| compound | system | method | remark | result |
|---|---|---|---|---|
| the reaction SiHCl* → SiH* + Cl* on Si-terminated ZrSi2(021) (axes c < a < b) | - | RPBE//rev-vdW-DF2 | - | E_TS − E_IS, with the adsorbed reactant as initial state 0.59 eV |
| near-interface Ge dangling-bond defect backed by one Ge and two Si at SiO₂ on relaxed Si₀.₂₅Ge₀.₇₅(001) | 1.4 Å from interface 1 on the Si₀.₂₅Ge₀.₇₅ side | hybrid DFT (HSE06) | one site in one model; this method failed its lab check on Si and SiC | ε(0/-1) − E_VBM, Si₀.₂₅Ge₀.₇₅ 0.51 eV; distance below the Si₀.₂₅Ge₀.₇₅ CBM of the Fermi level at which charge states 0 and -1 have equal formation energy 0.32 eV; Fermi level above the amorphous SiO₂ VBM at which charge states 0 and -1 have equal formation energy 4.87 eV; conduction band minimum of amorphous SiO₂ minus the (0/-1) charge transition level 2.61 eV |
| hydroxylated h-La₂O₃(0001) (10.0 OH nm⁻²) | band of the bend of OH bonded to three La (mixed with the bend of OH bonded to two La; the 4th highest in wavenumber of 6 such; 5 modes per cell), cell area 1.2 nm² | rev-vdW-DF2 | not checked against measurements; one of several forms of this termination | infrared band strength per cell for out-of-plane polarisation 50 km/mol |
| bond scission in Mo(NH₂)I₃* to give MoI₃* and NH₂* on a β-Mo₂N(001) slab terminated by Mo and N atoms | - | harmonic transition-state theory on RPBE//rev-vdW-DF2 | the program warned about an electronic state; close to its periodic image, so may depend on the cell's size; further bonds break past the saddle | 200 °C forward rate constant, log10(k/s⁻¹) 3.1; 300 °C forward rate constant, log10(k/s⁻¹) 4.9; 400 °C forward rate constant, log10(k/s⁻¹) 6.1 |
| diamond cubic silicon | zinc substitutional, charge 0, spin 1, about C3v symmetry, nucleus: Si with 4 Si at 2.35 to 2.36 Å, 6.01 Å from the atom with the most spin, mean of 3 alike | hybrid DFT (HSE06) | the ground state is unsure; sensitive to the k-mesh | spin-up minus spin-down electron count in the atom's Voronoi cell 0.022 electrons; site-projected net spin of s character (PAW sphere) 0.001 electrons; site-projected net spin of p character (PAW sphere) 0.010 electrons; d-orbital spin population in the atom's PAW sphere 0.001 electrons |
| amorphous In-Ga-Zn-O (In:Ga:Zn = 1:1:2) | O atom (bonded to 4 Zn; 3.32 Å from the defect) at an O vacancy holding one H (charge +1; as H on metal; the missing O was bonded to 1 Ga and 2 Zn; nearest metals Zn at 1.7 Å, Zn at 1.8 Å, Ga at 2.6 Å, Zn at 3.1 Å and Ga at 3.2 Å) | LAK on r2SCAN geometries | such values missed their lab check; a learned potential made the glass | NQCC C_Q for ¹⁷O -1.40 MHz |
| an isolated pair of neutral Rh and In atoms | lowest electronic state found | scalar-relativistic r2SCAN | - | E_HOMO at R = 0.35 Å -4.57 eV; E_HOMO at R = 0.4 Å -5.06 eV; E_HOMO at R = 0.45 Å -4.39 eV; E_HOMO at R = 0.5 Å -5.53 eV; E_HOMO at R = 0.6 Å -4.75 eV; E_HOMO at R = 0.7 Å -5.17 eV |
| free pair of neutral niobium and osmium atoms | ΔE = E_pair − ΣE_atom, lowest electronic state identified | scalar-relativistic ωB97M-V | not checked against measurements; lacks spin-orbit coupling, which matters here | energy relative to the separated atoms at R = 1.1 Å 132.3 eV; energy relative to the separated atoms at R = 1.2 Å 77.61 eV; energy relative to the separated atoms at R = 1.3 Å 44.08 eV; energy relative to the separated atoms at R = 1.4 Å 23.51 eV; energy relative to the separated atoms at R = 1.5 Å 11.07 eV; energy relative to the separated atoms at R = 1.6 Å 3.757 eV |